Simulation summary

B6Sb (R-3m)
functional: DFT (r2SCAN)
calculated density: 4.29 g/cc
signed distance to the hull of all other phases (positive above): 1 meV per atom
atomisation energy per atom: 5.67 eV per atom

RuCu (C2/m)
functional: DFT (r2SCAN)
atomic volume: 12.5 Å3/atom